layered hexagonal (held flat) AlN with Li on 16.7% of the cation sites and V on 16.7% of the cation sites, stress-free, one quasi-random Al32Li8V8N48 cell by r²SCAN+rVV10 (remark: not checked against measurements; a structure wasn't relaxed in its final electronic state; a structure has almost no gap, so the k-mesh may be too coarse; an electronic state is unsure; sensitive to the k-mesh or electronic state) → energy above the wurtzite phase 26.3 meV per formula unit
freestanding HfO2 membrane with (101) faces and 5 cation layers, derived from the tetragonal P42/nmc polymorph, hkl for a 3.6 × 3.6 × 5.2 Å cell, adsorbate-free, in-plane cell optimized, areas quoted as cleaved by r²SCAN+rVV10 (remark: this method missed its lab check; the film left that phase as it relaxed, and what it became depends on the search) → expansion (+) or contraction (−) of the 1–2 cation layer spacing relative to bulk (numbering starts at the outermost layer, both faces averaged) 19.0 %, expansion (+) or contraction (−) of the 2–3 cation layer spacing relative to bulk (numbering starts at the outermost layer, both faces averaged) 19.5 %
gas-phase reaction ZnCl(acac) → ZnCl + acac, acac: acetylacetonato by ωB97M-V//PBE0-D3(BJ) (remark: not checked against measurements) → bond-breaking enthalpy at 298 K 401.9 kJ/mol, ΔG_rxn at 298 K and 1 bar 346 kJ/mol, ΔG_rxn at 500 K and 1 bar 306 kJ/mol, ΔG_rxn at 700 K and 1 bar 267 kJ/mol
interstitial O in amorphous Ga-Zn oxide (Ga:Zn = 1:5), at a site where it rests at charge 0 as a peroxide ion, with O bonded to Zn at 1.93 Å, Zn at 1.95 Å, and O bonded to Zn at 1.95 Å, Ga at 1.98 Å, Fermi level at the conduction band minimum, against ½O2 by r2SCAN meta-GGA (remark: a learned potential made the glass; not checked against measurements, and a related check on crystals missed; a single hole may be bound too weakly; one site in one model) → energy required to form the defect in charge state -1 -0.06 eV